DFT results

1. hydroxylated monoclinic ZrO2(-111), with 4.5 bridging OH per nm², C atom (in C11H19O2; bonded to 3 H and C; one of 6 alike) of reacted 2,2,6,6-tetramethyl-3,5-heptanedione (enol) (split into C11H19O2 (on Zr) and H (on O)), coverage 0.56 per nm²: HSE06 ΔSCF on r²SCAN+rVV10 geometries (remark: not checked against measurements; other products may be lower) core-level C 1s binding-energy shift (relative to C bonded to 3 H and C in gaseous Hthd, a mean over 6 such atoms) -0.82 eV
2. InAlP2, P-4m2 phase, with 6.25% of P replaced by Te (1.4 × 10^21 cm^-3), ordered alloy, periodically repeated neutral dopants, lattice constants fixed at the undoped r2SCAN values, no SOC: DFT-r2SCAN (remark: not checked against measurements) band velocity relative to the undoped band's (corrected for the array's band folding, at the Fermi surface) 1.02, spectral weight kept by the unfolded band (at the Fermi surface) 93 %, share of the band on Te (at the Fermi surface) 3.3 %, share of the band on the replaced atom before doping (at the Fermi surface) 2.1 %
3. interface-adjacent O interstitial in the HfO2/GaN(0001) heterostructure, 0.5 Å into the GaN from interface 1, the Ga face, (0001), of GaN against HfO2, bonded to 4 Ga at charge +1, bonded to 1 Ga + 1 Hf + 1 N at charge 0, Fermi level at the VBM of GaN, against O2 molecules: HISS (remark: one site in one model; includes a wider rearrangement of the stack; the defect moves or rebonds away from this site; its depth differs with its charge; not checked against measurements) formation energy (charge +1) -1.29 eV
4. AlP (F-43m) with Si replacing 3.12% of the P atoms (7.6×10²⁰ cm⁻³), neutral dopants in a periodic supercell, lattice constants fixed at the undoped r2SCAN values, -43m site symmetry, without SOC: HSE06 on r²SCAN geometries (remark: not checked against measurements; another form is close in energy, and other methods may prefer it; its carriers are neither clearly free nor bound; the valence band edge is ill-defined) shift on doping of the lowest level into which the valence band edge splits (minority spin) -0.243 eV, spectral weight of the lowest level into which the valence band edge splits (minority spin) 48 %, shift on doping of the second-lowest level into which the valence band edge splits (minority spin) 0.461 eV, spectral weight of the second-lowest level into which the valence band edge splits (minority spin) 51 %
5. TiSi2 (space group No. 70), interstitial phosphorus (P(i)), kick-out configuration with P on the Si site, in equilibrium with 1 bar P2, provided no compound precipitates: RPBE on rescaled r²SCAN geometries (remark: not checked against measurements; the lowest interstitial has a host atom off its site, which may take a high barrier to reach; in the undisturbed crystal it would dissolve less, bind to vacancies more strongly and perhaps move faster) log10 of the solubility in P atoms per host atom (100 °C) -23.6, log10 of the solubility in P atoms per host atom (400 °C) -14.8, log10 of the solubility in P atoms per host atom (800 °C) -10.7
6. A-type La2O3, interstitial hydrogen complexed with substitutional yttrium on the lanthanum site (H(i)–Y(La)), charge 0, spin 1/2, about Cs symmetry, nucleus: O with 1 Y at 2.24 Å, 3 La at 2.38 to 2.46 Å and 1 H at 2.56 Å, 2.56 Å from the atom with the most spin: DFT-HSE06 (remark: this charge is never the stable one) net p spin on the atom (in its PAW sphere) 0.034 electrons
7. HfN (space group Fm-3m), In migration by the vacancy mechanism, on Hf's site, paired with a vacancy of Hf: PBEsol on r²SCAN geometries (remark: not checked against measurements; activation energies built on it missed their lab check) migration barrier (in all three dimensions) 4.71 eV, top of the highest hop in which the guest moves (above the lowest guest-vacancy pair) 1.71 eV
8. amorphous In-Ga oxide (In:Ga = 3:1), O atom (bonded to 3 In and 1 Ga at 1.81 to 2.62 Å), defect-free, quenched sample 5: DFT-r2SCAN (remark: such values missed their lab check; a learned potential made the glass; the sign means little, as η is near 1) quadrupole coupling C_Q of ¹⁷O 2.75 MHz, field-gradient asymmetry η 0.99
9. Mg at the (21-31) twin boundary in hcp Ru, 1 solute atom per 0.93 nm²: DFT-r2SCAN (remark: only its sign was checked against measurements; the host has moments that may be an artifact) Rice-Wang change in the work of separation per solute atom (negative if embrittling) (solute at its most stable site on either fracture surface) -1.59 eV, change in the work of separation per area (solute at its most stable site on either fracture surface) -0.27 J/m²
10. reaction Ni(CH2CHCH2)(Cp)* → Ni(CH2CHCH)(Cp)* + H* on Ni-terminated δ-Ni2Si(100) (axes b < a < c) precovered with 22.9 Ni per nm², A = 1.05 nm²: harmonic transition-state theory on r²SCAN+rVV10//rev-vdW-DF2 (remark: the same calculation in rev-vdW-DF2 missed its lab check on clean surfaces' barriers; the barrier may be too high, as the path starts above the reactants' lowest state; may include the slab's own magnetism; the program warned about an electronic state; may be too fast, as any rise to the separated fragments isn't counted) log10 of the reaction probability per collision from the gas (300 °C) 0.0
11. interstitial-type O defect near the boundary of non-crystalline SiO2 on non-crystalline InGaZnO4, 1.2 Å into the amorphous InGaZnO4 from interface 1, bonded to 1 In + 1 O at charge +2, bonded to 2 Ga + 1 In at charge -2: DFT-HSE06 (remark: one site in one model; the defect moves or rebonds away from this site; not converged with the cell's size; this method missed its lab check) effective correlation energy U (charge -1) -0.82 eV
12. amorphous mixed oxide of indium, gallium and zinc in the atomic proportions 1:3:6, Zn atom (bonded to 4 O; 3.19 Å from the defect) at interstitial H (charge -1; as H on metal; nearest metals Zn at 1.6 Å, Zn at 1.7 Å, Zn at 2.9 Å, Zn at 3.1 Å and Zn at 3.2 Å): DFT-r2SCAN (remark: not checked against measurements; a learned potential made the glass; usually not the lowest form at this charge; includes a lasting rearrangement of the glass; without the cell's charged background, about 0.2 eV higher per unit of positive charge; with the core hole its sign may differ) initial-state Zn 1s binding-energy shift (relative to its element's mean in the defect-free film) 0.17 eV, initial-state Zn 1s binding-energy shift (relative to the same atom without the defect) 0.10 eV
13. amorphous oxide of In and Zn in the atomic ratio 2:1, O atom (neighbours In at 2.06 Å (which has 5 O), In at 2.09 Å (6 O), In at 2.15 Å (6 O)), melt-quench model no. 7, without defects, 1 eV smearing, energy calibration from the experimental ZnO peak position: LAK with a full core hole on r²SCAN geometries (remark: such values missed their lab check; a learned potential made the glass) onset of the O K-edge absorption (where the cross-section reaches 0.25 Mb) 531.33 eV, centroid of the O K-edge absorption (over 528 to 548 eV) 538.29 eV, peak energy of the O K-edge absorption (1st of 3 peaks) 533.6 eV, peak energy of the O K-edge absorption (2nd of 3 peaks) 541.4 eV, peak energy of the O K-edge absorption (3rd of 3 peaks) 544.7 eV
14. reaction MoCl4* + Si* → MoCl3* + SiCl* on Mo/Si-terminated tetragonal MoSi2(110): harmonic transition-state theory on optB88-vdW//rev-vdW-DF2 (remark: the same calculation in rev-vdW-DF2 missed its lab check on barriers) log10 of the forward rate constant in s⁻¹ (200 °C, per site at unit coverages) 1.3, log10 of the forward rate constant in s⁻¹ (300 °C, per site at unit coverages) 3.4, log10 of the forward rate constant in s⁻¹ (400 °C, per site at unit coverages) 4.9, log10 of the backward rate constant in s⁻¹ (300 °C, per site at unit coverages) 9.0
15. normal Ge-Ge bond in the near-interface region of GeO2 on (001)-oriented Ge (model 2), 0.0 Å into the Ge from interface 1, at a site bonded to 3 Ge + 1 O: DFT-HSE06 (remark: one site in one model; shallow levels aren't counted) stable charge across the gap of Ge 0.00 e
16. GaN (space group No. 186), (10-10) cleavage through a layer of interstitial Cu, wurtzite phase, Cu areal density 1.51 nm⁻², i.e. 1 per 4 in-plane primitive cells, no net charge, cleavage between atomic layers separated by 1.84 Å, mixed Ga/N termination on each side: DFT-r2SCAN rigid separation energy (rigidly separated, far apart) 3.901 J/m²
17. amorphous MgSiO3 network, reaction Mg-O + H2 → Mg-H + H-O of one molecule with one Mg-O bond, barrier top at a typical 1.99 Å bond, attacked Mg 5-fold coordinated by O, leaving O bound to 1 Si and 2 Mg at 121° and 145° to the bond: r²SCAN+rVV10 (remark: a learned potential made the glass; other bonds change too; the attacked bond doesn't fully break; a higher saddle may lie on the way) Bader charge of the attacked Mg 1.68 e, Bader charge of the leaving O -1.52 e, Bader charge of the molecule's attacking H -0.70 e, Bader charge of the transferred H 0.62 e
18. V2AlC (space group No. 194), MAX-phase structure under uniaxial tensile stress along [10-10], lateral and shear stresses relaxed to zero: DFT-PBEsol true tensile stress (at 1% tensile strain) 3.14 GPa, true tensile stress (at 2.5% tensile strain) 7.58 GPa, true tensile stress (at 5% tensile strain) 14.2 GPa, true tensile stress (at 7.5% tensile strain) 19.6 GPa, true tensile stress (at 10% tensile strain) 24.0 GPa, true tensile stress (at 12.5% tensile strain) 27.2 GPa
19. bare monoclinic HfO2(-111), reaction AlMe2Cl → AlMeCl* + Me* (dissociative adsorption), simulation cell of area 1.31 nm²: HSE06-D3(BJ)//r²SCAN+rVV10 (remark: r2SCAN+rVV10 missed its lab check on barriers; a higher saddle may lie on the way; other bonds change too) activation barrier (from the adsorbed state) 0.74 eV, transition-state energy (relative to the separated reactants) -2.32 eV, reverse barrier 0.16 eV
20. a shorted capacitor of polar (Pca21) Hf0.5Zr0.5O2 (001) between RuAl(110) electrodes, 8 cation planes thick, ordered alloy, CsCl-type RuAl strained to fit the film, abrupt single-domain model, polarization counted from cubic fluorite, with 1 O added for each outermost cation at its top interface, polarized toward the top interface, at the interface that the polarization points away from: r²SCAN+rVV10 (remark: not checked against measurements) areal density of contacts from the film's O to the electrode's Al 7.6 per nm², shortest length of contacts from the film's O to the electrode's Al 1.83 Å, mean length of contacts from the film's O to the electrode's Al 1.86 Å, areal density of contacts from the film's O to the electrode's Ru 11.4 per nm², shortest length of contacts from the film's O to the electrode's Ru 2.14 Å, mean length of contacts from the film's O to the electrode's Ru 2.22 Å
21. Ti2AlN (space group No. 194), fluorine diffusing interstitially, transport along [001], the axis of lowest mobility: RPBE + harmonic transition-state theory on rescaled r²SCAN geometries and vibrations (remark: not checked against measurements; one saddle of the network is mostly a move of host atoms, with an assumed prefactor) log10 of the diffusivity in m²/s (100 °C) -71.6, log10 of the diffusivity in m²/s (400 °C) -42.0, log10 of the diffusivity in m²/s (800 °C) -28.3, activation energy of diffusion (Arrhenius slope at 400 °C) 4.91 eV, log10 of the diffusion prefactor D0 in m²/s (400 °C) -5.2
22. gas-phase ion-pair formation e⁻ + VH(OEt)3 → VH(OEt)2⁻ + OEt⁺ (rearranged) + e⁻: B2GP-PLYP-D3(BJ)//ωB97X-D3(BJ) (remark: not checked against measurements) thermochemical threshold energy at 0 K 9.20 eV
23. amorphous SiO2 with 4.1 OH per nm², band of the bend of OH bonded to Si (mixed with the motion of the slab's own bonds; the 3rd highest in wavenumber of 3 such; one mode per cell) at the reacting site after the step O-H* + O-MoCl4* → (O)2MoCl3* + HCl (earlier: MoCl5 binds at O-H and loses Cl as HCl), 1.5 nm² cell: rev-vdW-DF2 (remark: not checked against measurements; one small patch, and a learned potential made the glass; another conformer than in r2SCAN+rVV10; the product may have lower forms) infrared intensity (per cell, field normal to the surface) 2.9 km/mol
24. interface of SiO2 on Si0.5Ge0.5(001) (strained to match Si) with a nearby Si dangling bond whose three back bonds go to Ge, O and Si, 0.7 Å into the Si0.5Ge0.5 from interface 2, total charge 0, reaction: Si• + HF → Si-F + H: LC-ωPBE (remark: one path at one site in one model; the released atom ends up bonded, not free; an end point may not be fully relaxed; more than one step, with one saddle converged; not checked against measurements) energy of the transition state relative to the neutral dangling bond alone and HF in the gas 0.94 eV